First-principles data

Calculations on KNiF5 (space group P2_12_12_1, No. 19) with r2SCAN yield an E_f of -2.19 eV atom⁻¹.
With r2SCANh, we obtain for Be3P2 (beryllium phosphide) (space group Cmmm, No. 65) an E_f of -0.32 eV atom⁻¹.
With r2SCAN+rVV10, we obtain for Ge2SiI6 (space group R-3) an E_f of -0.22 eV atom⁻¹.
With HSE06, we obtain for SnS2 (tin disulfide) (space group P-3m1, No. 164) an E_f of -0.43 eV atom⁻¹. When SnS2 (P-3m1) is measured, the formation enthalpy is -153.6 kJ/mol (hexagonal, 298.15 K).
With r2SCAN+rVV10, we obtain for Nd2BiO2 (space group Cmce, No. 64) an E_f of -2.86 eV atom⁻¹.
Calculations on BSb3N (space group P321, No. 150) with PBEsol yield an E_f of -0.49 eV atom⁻¹.
With r2SCAN, we obtain for NiGa12O19 (space group P1, No. 1) an E_f of -2.01 eV atom⁻¹.
With r2SCAN, we obtain for Ca5Tm10H4O10F16 (space group P-3m1, No. 164) an E_f of -3.79 eV atom⁻¹.
Calculations on Y2AlGe2 (space group P4/mbm) with r2SCAN yield an E_f of -0.80 eV atom⁻¹.
With r2SCAN+rVV10, we obtain for NaCaTmS3 (space group Imm2) an E_f of -2.25 eV atom⁻¹.
Calculations on NbRe4N3 (space group P-6m2, No. 187) with r2SCAN yield an E_f of -0.36 eV atom⁻¹.
Calculations on Ti2CH2 (space group P-3m1, No. 164) with r2SCAN+D4 yield an E_f of -0.88 eV atom⁻¹.
Calculations on La3Bi2Te3 (space group I4/mmm, No. 139) with r2SCAN+rVV10 yield an E_f of -1.54 eV atom⁻¹.
With rev-vdW-DF2, we obtain for 3R-CaSi2 (space group R-3m) an E_f of -0.42 eV atom⁻¹. As measured, CaSi2 (C12, R-3m) has a formation enthalpy of -151 kJ/mol (298 K).
Calculations on NiCu11Al8 (space group R-3m, No. 166) with r2SCAN yield an E_f of -0.24 eV atom⁻¹.
With r2SCAN, we obtain for Ti2O3 (titanium(III) oxide) (space group C2/m, No. 12) an E_f of -3.14 eV atom⁻¹. In the lab, Ti2O3 (β, R-3c) shows a formation enthalpy of -3.1526 eV/atom (298 K).
With r2SCAN+rVV10, we obtain for Ac3S4 (space group I-43d, No. 220) an E_f of -2.47 eV atom⁻¹.
Calculations on Cs2LiBiO3 (space group P2_13, No. 198) with HSE06 yield an E_f of -1.39 eV atom⁻¹.
With r2SCAN, we obtain for CoRh2 (space group Cm) an E_f of 0.02 eV atom⁻¹.
With r2SCAN+rVV10, we obtain for SiP4SeCl2 (space group P-1) an E_f of -0.53 eV atom⁻¹.
With r2SCAN, we obtain for Zr4Nb4Ni (space group I4/mmm) an E_f of -0.01 eV atom⁻¹.
With r2SCAN, we obtain for Hf2Al4C5 (space group R-3m) an E_f of -0.52 eV atom⁻¹.
With HSE06, we obtain for Na2Hf3O6(O2) (space group C2/m, No. 12) an E_f of -2.82 eV atom⁻¹.
Calculations on ZrPd2Pt (space group P4/mmm) with r2SCAN yield an E_f of -0.94 eV atom⁻¹.
With r2SCAN+rVV10, we obtain for BAsSe3 (space group C2/m) an E_f of -0.05 eV atom⁻¹.
With r2SCAN, we obtain for TmCrS3 (space group P6_322, No. 182) an E_f of -1.69 eV atom⁻¹.
With HSE06, we obtain for Ti2Po3O10 (space group P-1, No. 2) an E_f of -1.83 eV atom⁻¹.
With r2SCAN+rVV10, we obtain for Ca2PdV2O8 (space group P-1, No. 2) an E_f of -2.67 eV atom⁻¹.
With r2SCAN, we obtain for BaTiO3 (space group Cmc21) an E_f of -3.40 eV atom⁻¹. Experiment gives BaTiO3 (P4mm) a formation enthalpy of -1659.8 kJ/mol (298 K).
Calculations on TaSi (space group Cmcm, No. 63) with r2SCAN yield an E_f of -0.44 eV atom⁻¹.
With B3LYP, we obtain for Ti3SnO8 (space group C2/m) an E_f of -2.85 eV atom⁻¹.
With r2SCAN, we obtain for AgSi2As3 (space group Imm2, No. 44) an E_f of -0.02 eV atom⁻¹.